DFT results

DFT-r2SCAN predicts that Sr<sub>3</sub>Al<sub>2</sub>N<sub>4</sub> [Pnna, no. 52] (600 K) has a median group velocity of heat-carrying phonons along the direction of lowest thermal conductivity of 2.3 km s⁻¹ and a median lifetime of heat-carrying phonons along the direction of lowest thermal conductivity of 4.4 ps.
r2SCAN+rVV10 gives Ge2SeS [Pmc21] (at 600 K) a median group velocity of heat-carrying phonons along the direction of lowest thermal conductivity of 1.4 km s⁻¹ and a median lifetime of heat-carrying phonons along the direction of lowest thermal conductivity of 15 ps.
r2SCAN+rVV10 predicts that AgGa<sub>5</sub>Se<sub>8</sub> [P-42m, no. 111] (300 K) has a median group velocity of heat-carrying phonons along the direction of highest thermal conductivity of 1.3 km s⁻¹ and a median τ of heat-carrying phonons along the κ<sub>max</sub> direction of 15 ps.
r2SCAN+rVV10 gives MnZrTe<sub>3</sub> [P2<sub>1</sub>/m, no. 11] (300 K) a median group velocity of heat-carrying phonons along the direction of lowest thermal conductivity of 1.0 km s⁻¹ and a median lifetime of heat-carrying phonons along the direction of lowest thermal conductivity of 12 ps.
DFT-r2SCAN predicts that SrZr<sub>4</sub>N<sub>6</sub> [Cmcm, no. 63] (600 K) has a median group velocity of heat-carrying phonons along the direction of highest thermal conductivity of 2.7 km s⁻¹ and a median τ of heat-carrying phonons along the κ<sub>max</sub> direction of 2.3 ps.
DFT-r2SCAN predicts that CaPdIrO6 [P-31c] (at 600 K) has a median group velocity of heat-carrying phonons along the direction of lowest thermal conductivity of 1.4 km s⁻¹ and a median lifetime of heat-carrying phonons along the direction of lowest thermal conductivity of 6.5 ps.
r2SCAN+U+rVV10 gives scacchite (MnCl<sub>2</sub>) (300 K) a median group velocity of heat-carrying phonons along the direction of lowest thermal conductivity of 1.5 km s⁻¹ and a median lifetime of heat-carrying phonons along the direction of lowest thermal conductivity of 19 ps.
DFT-r2SCAN predicts that Sm<sub>4</sub>N<sub>2</sub>S<sub>3</sub> [C2/m, no. 12] (600 K) has a median group velocity of heat-carrying phonons along the direction of lowest thermal conductivity of 1.7 km s⁻¹ and a median lifetime of heat-carrying phonons along the direction of lowest thermal conductivity of 10 ps.
DFT-r2SCAN gives TiPN<sub>3</sub> [Amm2, no. 38] (600 K) a median group velocity of heat-carrying phonons along the direction of highest thermal conductivity of 4.8 km s⁻¹ and a median τ of heat-carrying phonons along the κ<sub>max</sub> direction of 0.99 ps.
DFT-r2SCAN predicts that Na<sub>2</sub>ZnPt<sub>2</sub>O<sub>6</sub> [C2/m, no. 12] (600 K) has a median group velocity of heat-carrying phonons along the direction of highest thermal conductivity of 2.7 km s⁻¹ and a median τ of heat-carrying phonons along the κ<sub>max</sub> direction of 3.4 ps.
DFT-r2SCAN predicts that KIn(CO<sub>3</sub>)<sub>2</sub> [R-3, no. 148] (300 K) has a median group velocity of heat-carrying phonons along the direction of highest thermal conductivity of 2.3 km s⁻¹ and a median τ of heat-carrying phonons along the κ<sub>max</sub> direction of 5.4 ps.
r2SCAN+rVV10 gives CsEuSiS<sub>4</sub> [P2<sub>1</sub>2<sub>1</sub>2<sub>1</sub>, no. 19] (600 K) a median group velocity of heat-carrying phonons along the direction of lowest thermal conductivity of 1.2 km s⁻¹ and a median lifetime of heat-carrying phonons along the direction of lowest thermal conductivity of 8.0 ps.
DFT-r2SCAN gives orthorhombic Ca2NbWN5 [Cmc21, orthorhombic] (at 300 K) a median group velocity of heat-carrying phonons along the direction of lowest thermal conductivity of 1.8 km s⁻¹ and a median lifetime of heat-carrying phonons along the direction of lowest thermal conductivity of 7.6 ps.
r2SCAN+U predicts that CuNiGaF<sub>6</sub> [P-31c, no. 163] (300 K) has a median group velocity of heat-carrying phonons along the direction of lowest thermal conductivity of 1.2 km s⁻¹ and a median lifetime of heat-carrying phonons along the direction of lowest thermal conductivity of 3.1 ps.
DFT-r2SCAN predicts that Ti2Ge3Si [Pmma] (at 600 K) has a median group velocity of heat-carrying phonons along the direction of lowest thermal conductivity of 2.7 km s⁻¹ and a median lifetime of heat-carrying phonons along the direction of lowest thermal conductivity of 11 ps.
r2SCAN+rVV10 gives BaAu<sub>2</sub>SiTe<sub>4</sub> [I222, no. 23] (300 K) a median group velocity of heat-carrying phonons along the direction of highest thermal conductivity of 0.91 km s⁻¹ and a median τ of heat-carrying phonons along the κ<sub>max</sub> direction of 5.4 ps.
r2SCAN+rVV10 predicts that Bi<sub>2</sub>OS<sub>2</sub> [P4/nmm, no. 129] (300 K) has a median group velocity of heat-carrying phonons along the direction of lowest thermal conductivity of 1.5 km s⁻¹ and a median lifetime of heat-carrying phonons along the direction of lowest thermal conductivity of 41 ps.
r2SCAN+rVV10 predicts that RuOCl2 [Immm] (at 600 K) (remark: These force constants put the top of the spectrum at 860 cm⁻¹, where frozen waves give 912, so the fit is doubtful) has a median group velocity of heat-carrying phonons along the direction of highest thermal conductivity of 4.5 km s⁻¹ and a median τ of heat-carrying phonons along the κ<sub>max</sub> direction of 4.1 ps.
r2SCAN+rVV10 predicts that RbSc<sub>5</sub>Te<sub>8</sub> [C2/m, no. 12] (300 K) has a median group velocity of heat-carrying phonons along the direction of lowest thermal conductivity of 0.92 km s⁻¹ and a median lifetime of heat-carrying phonons along the direction of lowest thermal conductivity of 11 ps.
DFT-r2SCAN gives Cu2WO5 [C2/m] (at 300 K) a median group velocity of heat-carrying phonons along the direction of lowest thermal conductivity of 1.6 km s⁻¹ and a median lifetime of heat-carrying phonons along the direction of lowest thermal conductivity of 6.5 ps.
DFT-r2SCAN predicts that Ga4SiO8 [C2/m] (at 300 K) has a median group velocity of heat-carrying phonons along the direction of highest thermal conductivity of 3.0 km s⁻¹ and a median τ of heat-carrying phonons along the κ<sub>max</sub> direction of 6.3 ps.
DFT-r2SCAN predicts that RbLiHfS<sub>3</sub> [Cmcm, no. 63] (300 K) has a median group velocity of heat-carrying phonons along the direction of lowest thermal conductivity of 1.6 km s⁻¹ and a median lifetime of heat-carrying phonons along the direction of lowest thermal conductivity of 24 ps.
r2SCAN+rVV10 predicts that BaIn<sub>2</sub>P<sub>2</sub> [P2<sub>1</sub>/m, no. 11] (300 K) has a median group velocity of heat-carrying phonons along the direction of highest thermal conductivity of 1.3 km s⁻¹ and a median τ of heat-carrying phonons along the κ<sub>max</sub> direction of 17 ps.
r2SCAN+rVV10 gives NiPSe3 [C2/m] (at 600 K) a median group velocity of heat-carrying phonons along the direction of highest thermal conductivity of 2.3 km s⁻¹ and a median τ of heat-carrying phonons along the κ<sub>max</sub> direction of 10 ps.
r2SCAN+rVV10 predicts that Sr2Bi2Se5 [P-3m1] (at 300 K) has a median group velocity of heat-carrying phonons along the direction of highest thermal conductivity of 1.1 km s⁻¹ and a median τ of heat-carrying phonons along the κ<sub>max</sub> direction of 9.0 ps.
DFT-r2SCAN predicts that anti-CdI2-type Ta<sub>2</sub>C (300 K) has a median group velocity of heat-carrying phonons along the direction of highest thermal conductivity of 1.5 km s⁻¹ and a median τ of heat-carrying phonons along the κ<sub>max</sub> direction of 110 ps.
r2SCAN+rVV10 predicts that InP<sub>2</sub>S<sub>6</sub> [R3, no. 146] (600 K) has a median group velocity of heat-carrying phonons along the direction of lowest thermal conductivity of 1.6 km s⁻¹ and a median lifetime of heat-carrying phonons along the direction of lowest thermal conductivity of 12 ps.
DFT-r2SCAN predicts that PdAuTeO<sub>6</sub> [C2/c, no. 15] (600 K) has a median group velocity of heat-carrying phonons along the direction of lowest thermal conductivity of 1.4 km s⁻¹ and a median lifetime of heat-carrying phonons along the direction of lowest thermal conductivity of 11 ps.
r2SCAN+rVV10 gives CdI<sub>2</sub> [P-3m1, no. 164] (300 K) a median group velocity of heat-carrying phonons along the direction of highest thermal conductivity of 1.2 km s⁻¹ and a median τ of heat-carrying phonons along the κ<sub>max</sub> direction of 5.9 ps.
r2SCAN+U gives AgFeF<sub>5</sub> [C2/c, no. 15] (300 K) a median group velocity of heat-carrying phonons along the direction of lowest thermal conductivity of 1.6 km s⁻¹ and a median lifetime of heat-carrying phonons along the direction of lowest thermal conductivity of 1.8 ps.
r2SCAN+U+rVV10 gives FeF4 [P21/c] (at 300 K) a median group velocity of heat-carrying phonons along the direction of highest thermal conductivity of 2.1 km s⁻¹ and a median τ of heat-carrying phonons along the κ<sub>max</sub> direction of 2.2 ps.
r2SCAN+rVV10 predicts that BiAuO<sub>3</sub> [Pnma, no. 62] (600 K) has a median group velocity of heat-carrying phonons along the direction of highest thermal conductivity of 1.7 km s⁻¹ and a median τ of heat-carrying phonons along the κ<sub>max</sub> direction of 6.3 ps.